Computed values

AuHf₃Mn₂ [P4/mmm, #123], 197Au Mössbauer spectrum; r2SCAN; nuclear quadrupole splitting of Au: -1.91 mm/s; Vzz at the Au nucleus: -18.0 ×10²¹ V/m²; Au-site field-gradient asymmetry parameter: 0.00
AsFe₂Sb₃ [Pm, #6]; r2SCAN+SOC; μ_orb of As (spins ∥ [0.41 0 1]): -0.001 μB; μ_orb of As (spins ∥ [1 0 −0.29]): 0.003 μB
CoGaIr₂ [P4/mmm, #123]; r2SCAN; Co quadrupolar coupling constant CQ (absolute value): 35.8 MHz; highest ν_NQR(Co): 7.68 MHz
BaIn₇ [P4/mmm, #123]; r2SCAN; E_hull: 2 meV atom⁻¹